Ru2Si (ruthenium silicide) (space group Pnma, orthorhombic), randomly distributed substitutional Si on Ru sites, 9% of Ru sites, equivalent to 6.2 per 100 total lattice sites | PBEsol | root-mean-square displacement of atoms from their ideal lattice positions: 0.25 Å | largest principal strain against the perfect crystal at equal volume (in any cell, uncertain by up to 2 points): 2.5 %
WSi2 (tungsten silicide) (space group I4/mmm, tetragonal), randomly distributed substitutional Si on W sites, 17% of W sites, equivalent to 5.8 per 100 total lattice sites | PBEsol | root-mean-square displacement of atoms from their ideal lattice positions: 0.14 Å | largest principal strain against the perfect crystal at equal volume (in any cell, uncertain by up to 2 points): 0.9 %
TaN (space group P-6m2), randomly placed N vacancies, 11.8 per 100 lattice sites, or 24% of the N sites | PBEsol | root-mean-square displacement of atoms from their ideal lattice positions: 0.09 Å | largest principal strain against the perfect crystal at equal volume (in any cell, uncertain by up to 2 points): 1.1 %
CoSi (space group P213), randomly placed Ge atoms on Si sites, 3.1 per 100 lattice sites, or 6% of the Si sites | PBEsol | root-mean-square displacement of atoms from their ideal lattice positions: 0.02 Å | largest principal strain against the perfect crystal at equal volume (in any cell, uncertain by up to 2 points): 0.1 %
NiSi (nickel silicide) (space group Pnma, orthorhombic), random distribution of interstitial hydrogen, 3.1 defects per 100 lattice sites | PBEsol | root-mean-square displacement of atoms from their ideal lattice positions: 0.04 Å | largest principal strain against the perfect crystal at equal volume (in any cell, uncertain by up to 2 points): 1.8 % | average number of Si neighbors per interstitial atom: 2 | average number of Ni neighbors per interstitial atom: 3
Al3Ti intermetallic (space group I4/mmm, tetragonal), site-exchange disorder, D0₂₂-type, Bragg-Williams order parameter 0.50, ordered: 1, random: 0 | PBEsol (remark: a cell changed shape, which a film might not allow) | root-mean-square displacement of atoms from their ideal lattice positions: 0.08 Å | largest principal strain against the perfect crystal at equal volume (in any cell, uncertain by up to 2 points): 5.5 %
RuAl intermetallic (space group Pm-3m, cubic), random vacancies on the Ru sublattice, 24% of Ru sites, equivalent to 11.8 per 100 total lattice sites | PBEsol | root-mean-square displacement of atoms from their ideal lattice positions: 0.05 Å | largest principal strain against the perfect crystal at equal volume (in any cell, uncertain by up to 2 points): 0.3 %
Ru2Al3 intermetallic (space group I4/mmm, tetragonal), site-exchange disorder, long-range order parameter S = 0.00, with 1 fully ordered and 0 fully disordered | PBEsol (remark: the lattice partly rebuilt itself on relaxing; a cell changed shape, which a film might not allow) | root-mean-square displacement of atoms from their ideal lattice positions: 0.43 Å | largest principal strain against the perfect crystal at equal volume (in any cell, uncertain by up to 2 points): 5.7 %
Cu3Al intermetallic (space group Pmmn, orthorhombic), randomly distributed substitutional Al on Cu sites, 8% of Cu sites, equivalent to 6.2 per 100 total lattice sites | PBEsol | root-mean-square displacement of atoms from their ideal lattice positions: 0.07 Å | largest principal strain against the perfect crystal at equal volume (in any cell, uncertain by up to 2 points): 1.2 %
PdAl intermetallic (space group P213, cubic), randomly distributed substitutional Al on Pd sites, 12% of Pd sites, equivalent to 6.2 per 100 total lattice sites | PBEsol | root-mean-square displacement of atoms from their ideal lattice positions: 0.11 Å | largest principal strain against the perfect crystal at equal volume (in any cell, uncertain by up to 2 points): 0.3 %
NiSi2 (nickel silicide) (space group Fm-3m, cubic), random vacancies on the Ni sublattice, 17% of Ni sites, equivalent to 5.8 per 100 total lattice sites | PBEsol | root-mean-square displacement of atoms from their ideal lattice positions: 0.10 Å | largest principal strain against the perfect crystal at equal volume (in any cell, uncertain by up to 2 points): 0.4 %
Ni2Al3 (space group P-3m1), randomly placed interstitial O atoms, 3.0 per 100 lattice sites, begun on the site that a DFT search chose | PBEsol (remark: the interstitials may not be on their most stable site; many interstitials left their starting site) | root-mean-square displacement of atoms from their ideal lattice positions: 0.08 Å | largest principal strain against the perfect crystal at equal volume (in any cell, uncertain by up to 2 points): 0.4 % | average number of Al neighbors per interstitial atom: 3.6 | average number of Ni neighbors per interstitial atom: 1
Ti (space group P63/mmc, hexagonal), random distribution of interstitial hydrogen, 12.0 defects per 100 lattice sites | PBEsol | root-mean-square displacement of atoms from their ideal lattice positions: 0.06 Å | largest principal strain against the perfect crystal at equal volume (in any cell, uncertain by up to 2 points): 1.3 % | average number of Ti neighbors per interstitial atom: 6
Al3Sc (space group Pm-3m), randomly placed Al atoms on Sc sites, 12.0 per 100 lattice sites, or 48% of the Sc sites | PBEsol | root-mean-square displacement of atoms from their ideal lattice positions: 0.05 Å | largest principal strain against the perfect crystal at equal volume (in any cell, uncertain by up to 2 points): 0.3 %
NbSi2 (niobium silicide) (space group P6222, hexagonal), random distribution of interstitial oxygen, 5.8 defects per 100 lattice sites | PBEsol | root-mean-square displacement of atoms from their ideal lattice positions: 0.16 Å | largest principal strain against the perfect crystal at equal volume (in any cell, uncertain by up to 2 points): 0.6 % | average number of Si neighbors per interstitial atom: 2 | average number of Nb neighbors per interstitial atom: 0.2
Rh (space group Fm-3m), randomly placed interstitial H atoms, 5.8 per 100 lattice sites | PBEsol | root-mean-square displacement of atoms from their ideal lattice positions: 0.03 Å | largest principal strain against the perfect crystal at equal volume (in any cell, uncertain by up to 2 points): 0.1 % | average number of Rh neighbors per interstitial atom: 6
Mo5Si3 (molybdenum silicide) (space group I4/mcm, tetragonal), site-exchange disorder, long-range order parameter S = 0.76, with 1 fully ordered and 0 fully disordered | PBEsol | root-mean-square displacement of atoms from their ideal lattice positions: 0.17 Å | largest principal strain against the perfect crystal at equal volume (in any cell, uncertain by up to 2 points): 1.0 %
TiSi2 (titanium silicide) (space group Fddd, orthorhombic), random vacancies on the Ti sublattice, 36% of Ti sites, equivalent to 11.9 per 100 total lattice sites | PBEsol | root-mean-square displacement of atoms from their ideal lattice positions: 0.25 Å | largest principal strain against the perfect crystal at equal volume (in any cell, uncertain by up to 2 points): 2.1 %
Ir (space group Fm-3m, cubic), random distribution of interstitial boron, 2.9 defects per 100 lattice sites | PBEsol | root-mean-square displacement of atoms from their ideal lattice positions: 0.06 Å | largest principal strain against the perfect crystal at equal volume (in any cell, uncertain by up to 2 points): 0.1 % | average number of Ir neighbors per interstitial atom: 6
Ta2N (tantalum nitride) (space group P-3m1, trigonal), randomly distributed substitutional Ti on Ta sites, 18% of Ta sites, equivalent to 12.1 per 100 total lattice sites | PBEsol | root-mean-square displacement of atoms from their ideal lattice positions: 0.03 Å | largest principal strain against the perfect crystal at equal volume (in any cell, uncertain by up to 2 points): 0.5 %
RhSi (rhodium silicide) (space group P213, cubic), randomly distributed substitutional Si on Rh sites, 12% of Rh sites, equivalent to 6.2 per 100 total lattice sites | PBEsol (remark: the lattice partly rebuilt itself on relaxing; a cell changed shape, which a film might not allow; not fully relaxed) | root-mean-square displacement of atoms from their ideal lattice positions: 0.32 Å | largest principal strain against the perfect crystal at equal volume (in any cell, uncertain by up to 2 points): 4.2 %
Ni2Si (nickel silicide) (space group Pnma, orthorhombic), site-exchange disorder, long-range order parameter S = 0.51, with 1 fully ordered and 0 fully disordered | PBEsol (remark: the lattice partly rebuilt itself on relaxing; a cell changed shape, which a film might not allow) | root-mean-square displacement of atoms from their ideal lattice positions: 0.43 Å | largest principal strain against the perfect crystal at equal volume (in any cell, uncertain by up to 2 points): 5.6 %
HfN (hafnium nitride) (space group Fm-3m, cubic), randomly distributed substitutional C on N sites, 12% of N sites, equivalent to 5.8 per 100 total lattice sites | PBEsol | root-mean-square displacement of atoms from their ideal lattice positions: 0.02 Å | largest principal strain against the perfect crystal at equal volume (in any cell, uncertain by up to 2 points): 0.2 %
Mo2N (molybdenum nitride) (space group I41/amd, tetragonal), randomly distributed substitutional H on N sites, 9% of N sites, equivalent to 3.1 per 100 total lattice sites | PBEsol (remark: the perfect host distorts too; even the perfect host changes shape in PBEsol, so it may not keep this structure) | root-mean-square displacement of atoms from their ideal lattice positions: 0.07 Å | largest principal strain against the perfect crystal at equal volume (in any cell, uncertain by up to 2 points): 1.7 %